Simulation summary

Formula, Space group, Method, Ratio of absorption cross-section to particle volume for a small sphere suspended in water at wavelengths of 400 to 700 nm [μm²/μm³], Ratio of absorption cross-section to particle volume for a small sphere suspended in water at wavelengths of 700 to 1350 nm [μm²/μm³]
Sc3Ru2Ir, P-3m1, DFT-r2SCAN, 15, 10